DFT results

Within PBE0-D3(BJ), the gas-phase reaction CH2CHOH → C2H2 + H2O (remark: the same calculation in ωB97M-V missed its lab check on main-group barriers) is found to have a ΔH‡(298 K), single step of 330.3 kJ/mol and an activation entropy at 298 K and 1 bar (one step) of 7 J/(mol K).
The reaction Ru(EtCp)2 → C14H17Ru* + H* (by C-H scission, on the surface's metal atoms; Ru(EtCp)2 = bis(ethylcyclopentadienyl)ruthenium) on Ru(0001), with a quarter layer of O in hcp hollows (2×2) (1.01 nm² cell, gas at 10 Pa) was studied in transition-state theory on r2SCAN+rVV10 (remark: this method missed its lab check on sticking probabilities), where its log10 of the backward rate constant (s⁻¹) at 250 °C equals 10.1 and its log10 of the probability of reaction per gas-surface collision at 250 °C equals 0.0.
Within r2SCAN with spin–orbit coupling + Boltzmann transport, B19 MoIr (space group Pmma) (remark: the same calculation in r2SCAN missed its lab check; the phonons aren't converged) is found to have a phonon-limited electrical resistivity along a at 373 K of 18.5 μΩ cm, a ρph along the b axis at 373 K of 16.3 μΩ cm, a phonon-limited electrical resistivity along c at 373 K of 17.2 μΩ cm and a direction-averaged phonon-limited resistivity at 373 K of 17.3 μΩ cm.
A Ga atom (neighbours O at 1.81, 1.81, 1.85 and 1.94 Å; nearest metal Zn at 3.02 Å; 2.34 Å from the defect) at interstitial H (charge +1; as a hydroxyl; nearest metals Ga at 2.3 Å, Zn at 2.6 Å, In at 2.6 Å, Zn at 3.1 Å and Zn at 3.4 Å) in a-InGaZnO4 at a low density of 5.24 g/cm³ was studied in r2SCAN ΔSCF (remark: not checked against measurements; a learned potential made the glass; without the cell's charged background, about 0.2 eV higher per unit of positive charge), where its Ga 2p chemical shift in binding energy, referenced to the average of all Ga sites in the defect-free film equals -0.01 eV.
the H2O* + Cl* → HCl* + OH* step on the (110) surface of RhAl with mixed Al/Rh termination was studied in rev-vdW-DF2 (remark: this method missed its lab check), where its activation energy relative to the separately adsorbed reactants equals 1.06 eV.
An O atom (bonded to 2 In and 1 Ga; 3.56 Å from the defect) at an O vacancy (charge +2; the missing O was bonded to 2 In and 1 Ga; nearest metals In at 2.2 Å, In at 2.4 Å, Ga at 2.8 Å, Ga at 3.1 Å and Ga at 3.4 Å) in a-In-Ga-O (cation ratio In:Ga = 1:1) was studied in LAK on r2SCAN geometries (remark: such values missed their lab check; a learned potential made the glass; includes a lasting rearrangement of the glass), where its ¹⁷O C_Q equals 4.77 MHz.
Within transition-state theory on rev-vdW-DF2//r2SCAN+rVV10, the etch step CH3Cl(g) → CH3 (on 1 O) + Cl (on 2 Hf) (CH3Cl breaking its C-Cl bond) on bare monoclinic HfO2(001) (1.06 nm² cell) (remark: not checked against measurements; the surface is metastable, as it has a lower form) is found to have a log10 of the rate in s⁻¹ at which a free site reacts over the barrier with the gas at 1 Torr, 250 °C of -6.7, a log10 of the rate in s⁻¹ at which a free site reacts over the barrier with the gas at 1 Torr, 600 °C of -3.0, a common logarithm of the elementary-step rate constant in s⁻¹ at 25 °C, referenced to the adsorbed state of -14.2, a common logarithm of the elementary-step rate constant in s⁻¹ at 250 °C, referenced to the adsorbed state of -2.6 and a common logarithm of the elementary-step rate constant in s⁻¹ at 600 °C, referenced to the adsorbed state of 3.5.
dissociative ionization of gas-phase TiF2(NH2) by electron impact to give TiF(NH2)⁺ + F + 2e⁻ was studied in B2GP-PLYP-D3(BJ)//ωB97X-D3(BJ) (remark: not checked against measurements), where its thermochemical threshold at 0 K equals 13.50 eV.
Within LAK, Ca6Ag16N (space group No. 229) (structure optimized with r2SCAN) is found to have a ⟨vF⟩ of 5.89 ×10⁵ m/s.
The reaction B-N + H2 → B-H + H-N of one molecule with one B-N bond in amorphous BN with sp² bonding (attack on the B of an BN3 unit at one 1.48 Å bond chosen for a low saddle point, leaving N shared by 3 B at 102° and 143° to that bond) was studied in PBE0-D3(BJ) on r2SCAN+rVV10 geometries (remark: the glass is a bond-switching model; the highest of 3 saddles; the H passes by way of another atom), where its calculated supercell bandgap at the Γ point in the transition state equals 4.13 eV.
an interstitial O2 molecule in a-InZnO with In:Zn = 2:1 (charge -2, as a peroxide ion, with O bonded to Zn at 1.93 Å, Zn at 1.98 Å, In at 2.51 Å, and O bonded to In at 2.15 Å, In at 2.20 Å) was studied in DFT (r2SCAN) (remark: a learned potential made the glass), where its bond length d(O-O) equals 1.481 angstrom, its highest harmonic wavenumber of the defect with the host atoms frozen equals 889 cm-1 and its average Bader charge of those O atoms equals -0.71 e.
Within r2SCAN-D4//ωB97X-D3(BJ), the metathesis reaction SiHCl3 + SiH2I2 → SiHCl2I + SiH2ClI in the gas phase (remark: not checked against measurements) is found to have an activation enthalpy ΔH‡ at 298 K for the singlet pathway from isolated reactants of 159.2 kJ/mol.
Within r2SCAN+rVV10, the reaction SiH4(g) + H* → SiH3* + H2(g) (exchange with a surface group; the molecule's Si atom gives one of its own H atoms to the leaving group, and takes the surface's) at a surface Si atom at a step's edge on H-covered 4H-SiC(000-1) with bilayer steps (2.62 nm² cell) is found to have a d_Si-Si (new bond, final state) of 2.39 angstrom and a d(Si-H) of the new bond, product of 1.49 angstrom.
Within DFT (r2SCAN), the 67°-misoriented asymmetric (-4 7 -1)/(1 -6 13) grain boundary in C11b-phase MoSi2 is found to have an interface excess volume per area of 0.28 angstrom, a shortest Si–Si interatomic distance of 2.28 angstrom, a shortest Si-Mo contact of 2.31 angstrom and a shortest Mo–Mo interatomic distance of 2.91 angstrom.
Within DFT (r2SCAN), Cr on Ti's site in Pb2ZrTiO6 (space group R3m) (remark: this charge state isn't settled) is found to have a closest chromium–oxygen distance, charge state -1 of 1.99 angstrom and a Δr(Cr) from the lattice site, q = -1 of 0.10 angstrom.
Within transition-state theory on r2SCAN+rVV10, the reaction Ru(C5H5)(C5H4)* + H2 → RuH(C5H4)* + CpH on Cu2O(100) with 5.6 bridging OH per nm² (a model of copper's native oxide), carrying the product of RuCp2 → C10H9Ru* + H* (by C-H scission, and then H2O leaves to the gas, taking the surface's OH with it) (1.43 nm² cell, gas at 10 Pa) (remark: not checked against measurements; the precursor's own reaction is doubtful) is found to have a log10 of the net rate per site in s⁻¹ at 150 °C, for this reaction in the absence of competing ones of -21.6, a log10 of the net rate per site in s⁻¹ at 250 °C, for this reaction in the absence of competing ones of -16.0, a log10 of the net rate per site in s⁻¹ at 350 °C, for this reaction in the absence of competing ones of -12.2 and a log10 of the net rate per site in s⁻¹ at 450 °C, for this reaction in the absence of competing ones of -9.5.
Within PBE0-D3(BJ)//ωB97X-D3(BJ), gaseous SeH(tBu) (name: (tert-butyl)hydridoselenium) (remark: not checked against measurements; the ion is at best metastable) is found to have an adiabatic electron affinity (optimised anion fragmented but still loosely held together) of -0.07 eV and a VDE of the anion (dissociated into weakly bound fragments) of 2.18 eV.
an isolated pair of neutral Cr and Lu atoms (lowest electronic state found, head-on collision, by centre-of-mass energy) was studied in scalar-relativistic Hartree-Fock (remark: not checked against measurements), where its minimum interatomic separation R_min in a collision at 1 eV equals 2.391 angstrom, its minimum interatomic separation R_min in a collision at 3 eV equals 2.069 angstrom, its minimum interatomic separation R_min in a collision at 10 eV equals 1.665 angstrom, its minimum interatomic separation R_min in a collision at 30 eV equals 1.351 angstrom, its minimum interatomic separation R_min in a collision at 100 eV equals 1.059 angstrom and its minimum interatomic separation R_min in a collision at 300 eV equals 0.836 angstrom.
the gas-phase reaction between ScBr3 and atomic H yielding ScBr2 and HBr by abstraction was studied in PW6B95-D3(BJ)//ωB97X-D3(BJ) (remark: the same calculation in ωB97M-V missed its lab check on transition metals' reaction enthalpies), where its ΔHr(T = 298 K) equals 60.9 kJ/mol.
an isolated system of one neutral neon atom and one neutral selenium atom (lowest potential curve found, separated-atom asymptote set to zero) was studied in scalar-relativistic MP2 (remark: not checked against measurements), where its interaction potential at an internuclear distance of 1 Å equals 51.73 eV, its interaction potential at an internuclear distance of 1.1 Å equals 32.08 eV, its interaction potential at an internuclear distance of 1.2 Å equals 20.41 eV, its interaction potential at an internuclear distance of 1.3 Å equals 13.34 eV, its interaction potential at an internuclear distance of 1.4 Å equals 8.984 eV and its interaction potential at an internuclear distance of 1.5 Å equals 6.254 eV.
Within r2SCAN+rVV10, the reaction HfCl4 → HfCl3* + Cl* at a full inhibitor layer of acetylacetone (enol) (bound by Hacac → C5H7O2* + ½ H2; 2.7 per nm²) on clean W(110) (1.48 nm² periodic slab model) (remark: not checked against measurements; from a constrained structure, not a true saddle; the top may be a constrained point on the way into the layer) is found to have a transition-state energy referenced to the reactants at infinite separation of 0.25 eV and a ΔETS = ETS(with inhibitor) − ETS(without inhibitor), best site on each surface of 3.27 eV.
Within r2SCAN ΔSCF on r2SCAN+rVV10 geometries, an In atom (bonded to 3 N) of gaseous tris(dimethylamido)indium (In(NMe2)3) (in the isolated-molecule limit) (remark: its lab check passed, but lacked some of these elements) is found to have a ΔBE(In 3d5/2) vs. In bonded to 3 C in InMe3(g) of -0.39 eV, an initial-state part of the In 3d5/2 shift (relative to In bonded to 3 C in gaseous InMe3) of -0.01 eV and a final-state (screening) part of the In 3d5/2 shift (relative to In bonded to 3 C in gaseous InMe3) of -0.38 eV.
Within ωB97M-V/SMD//B3LYP-D4, the aqueous cleavage of the Si-O bond of Si(OH)-O at a corner of the cube Si8O12, whose other corners bear H (a cluster model of SiO2) by OH⁻ (associative attack at 1 molar etchant, with 3 more water molecules included explicitly) (remark: this method missed its lab check) is found to have a Gibbs energy of activation at 25 °C taken as the largest increase from the reactants or any preceding minimum of 68.0 kJ/mol, a decadic logarithm of the Eyring–Polanyi rate per bond in s⁻¹ at 25 °C with etchant at 1 mol dm⁻³ of 0.9 and a decimal logarithm of the second-order Eyring rate coefficient per bond in dm³ mol⁻¹ s⁻¹ at 25 °C and infinite dilution of 4.5.
Cr_Si in β-Si3N4 (charge -2, spin 2, about Cs symmetry, nucleus: N with 2 Si at 1.66 Å and 1 Cr at 1.96 Å, 1.96 Å from the atom with the most spin) was studied in r2SCAN on HSE06 geometries, where its Voronoi spin population of the atom equals 0.067 electrons.
Within DFT (PBEsol), molybdenum cluster (n = 5) on a bare theta-phase TaN(0001) substrate with an tantalum-terminated surface (putative global minimum, unreacted with the surface) (remark: the same calculation in r2SCAN+rVV10 missed its lab check) is found to have a binding energy per atom relative to isolated adatoms (positive = bound) of 0.54 eV, a single-atom removal energy, referenced to an isolated adatom on the surface of 0.44 eV, an E/atom above the bulk metal of 0.68 eV, an Eb/n relative to isolated gas-phase atoms (positive = bound) of 6.44 eV and an energy to split into supported clusters of 3 and 2 atoms of 0.52 eV.
A Zn atom (bonded to 5 O at 1.94 to 2.43 Å) in amorphous In-Ga-Zn oxide (In:Ga:Zn = 2:1:3) (defect-free, quenched sample 1) was studied in r2SCAN with semicore states (remark: such values missed their lab check; a learned potential made the glass), where its ⁶⁷Zn NMR quadrupolar coupling parameter C_Q equals -19.1 MHz.
Within HSE06 on r2SCAN geometries, a Ga atom (neighbours O at 1.88, 1.89, 1.95, 1.95 and 2.07 Å; nearest metal Ga at 2.84 Å; 4.44 Å from the defect) at an O vacancy holding one H (charge 0; as H on metal; the missing O was bonded to 3 Ga; nearest metals Ga at 1.9 Å, Ga at 2.0 Å, Ga at 3.0 Å, Ga at 3.0 Å and Ga at 3.0 Å) in non-crystalline Ga2O3 (remark: not checked against measurements; a learned potential made the glass; this method's Ga and In couplings were 30 to 70% too small in two measured radicals; the isotropic part lacks core polarization; this form is never the stable one in HSE06) is found to have a Fermi contact term of the ⁶⁹Ga nucleus of 84.0 MHz, a ⁶⁹Ga principal hyperfine coupling (smallest in magnitude) of 82.0 MHz, a principal value of A(⁶⁹Ga) with the second-largest magnitude of 82.0 MHz and a principal ⁶⁹Ga HFCC (largest in magnitude) of 88.0 MHz.
the aqueous cleavage of the Si-Si bond of Si(OH)3-SiH3 (a cluster model of silicon) by OH⁻ with N(CH3)4⁺ (3 further explicit waters, etchant at 1 mol/L, its parts already together, associative path) was studied in PBE0-D3(BJ)/SMD//B3LYP-D4 (remark: this method missed its lab check), where its ΔGPC relative to isolated reactants (T = 25 °C) equals -110.9 kJ/mol.
Within transition-state theory with Eckart tunneling on PBE0-D3(BJ)//ωB97X-D3(BJ), the metathesis reaction IrH(CO)4 + SiH2Cl2 → IrCl(CO)4 + SiH3Cl in the gas phase (remark: not checked against measurements; part of the path wasn't followed, so the barrier may be higher) is found to have a log10 of the high-pressure-limit rate constant (cm³ molecule⁻¹ s⁻¹) at 100 °C of -38.7, a log10 of the high-pressure-limit rate constant (cm³ molecule⁻¹ s⁻¹) at 200 °C of -33.5, a log10 of the high-pressure-limit rate constant (cm³ molecule⁻¹ s⁻¹) at 300 °C of -30.1 and a log10 of the high-pressure-limit rate constant (cm³ molecule⁻¹ s⁻¹) at 400 °C of -27.7.
Within rev-vdW-DF2, CH3 adsorbed on Al-terminated γ-TiAl(110) is found to have a change in zero-point energy upon adsorption of 0.12 eV, a Bader charge on the adsorbate (net) of -0.73 e, a Δφ on adsorption at 1.37 nm² per adsorbate of 0.15 eV and an upper end of the adsorbate's harmonic vibrational spectrum of 2998 cm-1.
B_Te in tellurobismuthite (Bi2Te3) (occupying the 6c position, with site-to-neighbor distances to 3 Bi and 2 Te averaging 3.36 Å) was studied in r2SCAN+rVV10 with HSE06 band edges (remark: a further charge may be stable; a charge may not be stable; this method missed its lab check), where its lowest stable charge state q equals -2 e.
the metathesis reaction Co(CH2CHCH2)(CO)3 + AlCl3 → CoCl(CO)3 + Al(CH2CHCH2)Cl2 in the gas phase was studied in r2SCAN-D4//ωB97X-D3(BJ) (ωB97X-V for some structures) (remark: not checked against measurements), where its 298 K enthalpy of the transition structure for elementary step 1 of 2 on the singlet PES relative to infinitely separated reactants equals 18.9 kJ/mol.